Pt3Ba2Si5 [Ibam, no. 72] by r²SCAN => ε′(633 nm) -1.9, dielectric loss factor ε″ at 633 nm wavelength 14
TiHf3N4 [R-3m, no. 166] by r²SCAN => ε′(633 nm) -14, dielectric loss factor ε″ at 633 nm wavelength 2.6
Pd2Y5Te [I4/mcm, no. 140] by r²SCAN => ε′(633 nm) -4.3, dielectric loss factor ε″ at 633 nm wavelength 13
TaHf2C3 [Pnma, no. 62] by r²SCAN => ε′(633 nm) 4.4, dielectric loss factor ε″ at 633 nm wavelength 5.8
Ti2CTe [P63/mmc] by r²SCAN => ε′(633 nm) 3.0, dielectric loss factor ε″ at 633 nm wavelength 13
Y6As2PSe3 [C2/m, no. 12] by r²SCAN => ε′(633 nm) 2.5, dielectric loss factor ε″ at 633 nm wavelength 1.2
ZnMg4Ca [Pmma, no. 51] by r²SCAN => ε′(633 nm) -23, dielectric loss factor ε″ at 633 nm wavelength 18
IrNb4Ta5 [P4/mmm, no. 123] by r²SCAN => ε′(633 nm) -10, dielectric loss factor ε″ at 633 nm wavelength 19
Rh2CoTe6 [C2/m, no. 12] by r2SCAN+rVV10 => ε′(633 nm) 1.9, dielectric loss factor ε″ at 633 nm wavelength 20
In5YCa4 [P4/mmm, no. 123] by r²SCAN => ε′(633 nm) -6.1, dielectric loss factor ε″ at 633 nm wavelength 20
Ga12CoSc4 [Im-3m, no. 229] by r²SCAN => ε′(633 nm) -0.42, dielectric loss factor ε″ at 633 nm wavelength 25
NbPtGa [P-6m2] by r²SCAN => ε′(633 nm) 7.1, dielectric loss factor ε″ at 633 nm wavelength 22
Bi4AuRh [P4/mmm, no. 123] by r2SCAN+rVV10 => ε′(633 nm) -4.8, dielectric loss factor ε″ at 633 nm wavelength 26
ScHfZr2 [R3m] by r²SCAN => ε′(633 nm) -3.2, dielectric loss factor ε″ at 633 nm wavelength 20
FeCo3Ir4 [I4/mmm] by r²SCAN => ε′(633 nm) -22, dielectric loss factor ε″ at 633 nm wavelength 40
Mg3CuO4 [Pm-3m, no. 221] by r²SCAN => ε′(633 nm) -0.77, dielectric loss factor ε″ at 633 nm wavelength 0.72
Nb2NiS5 [Cmcm] by r2SCAN+rVV10 => ε′(633 nm) 8.2, dielectric loss factor ε″ at 633 nm wavelength 18
gamma′-AlNi3 [Pm-3m, no. 221] by r²SCAN => ε′(633 nm) -12, dielectric loss factor ε″ at 633 nm wavelength 26
Ga2ZnAuSr [I-4m2, no. 119] by r²SCAN => ε′(633 nm) -3.9, dielectric loss factor ε″ at 633 nm wavelength 15
IrRuCaP2 [P3221, no. 154] by r²SCAN => ε′(633 nm) 9.9, dielectric loss factor ε″ at 633 nm wavelength 18
NbO2 [I41/amd, no. 141] by r²SCAN => ε′(633 nm) 0.62, dielectric loss factor ε″ at 633 nm wavelength 5.4
NiLa2Ge3 [Pmm2, no. 25] by r²SCAN => ε′(633 nm) 1.4, dielectric loss factor ε″ at 633 nm wavelength 18
Ga2Fe3Y [P6/mmm, no. 191] by r²SCAN => ε′(633 nm) -2.8, dielectric loss factor ε″ at 633 nm wavelength 17
Y4Te3Se [Cmmm, no. 65] by r2SCAN+rVV10 => ε′(633 nm) -2.6, dielectric loss factor ε″ at 633 nm wavelength 6.3
Al2ZnPd5 [I4/mmm, no. 139] by r²SCAN => ε′(633 nm) -9.2, dielectric loss factor ε″ at 633 nm wavelength 16
Ca3Cd2Tl [Cmmm] by r²SCAN => ε′(633 nm) -6.7, dielectric loss factor ε″ at 633 nm wavelength 9.7
ScTi2Ni9 [P4/mmm] by r²SCAN => ε′(633 nm) 1.2, dielectric loss factor ε″ at 633 nm wavelength 51
InRh2Mg [P4/mmm, no. 123] by r²SCAN => ε′(633 nm) -1.6, dielectric loss factor ε″ at 633 nm wavelength 18
InLa [Pmma, no. 51] by r²SCAN => ε′(633 nm) -3.0, dielectric loss factor ε″ at 633 nm wavelength 24
Ga2Cu2Sc [Immm, no. 71] by r²SCAN => ε′(633 nm) -3.6, dielectric loss factor ε″ at 633 nm wavelength 12
La3NiZn3 [Imm2] by r²SCAN => ε′(633 nm) -7.0, dielectric loss factor ε″ at 633 nm wavelength 17
LaRh5P2 [Immm] by r²SCAN => ε′(633 nm) -0.02, dielectric loss factor ε″ at 633 nm wavelength 24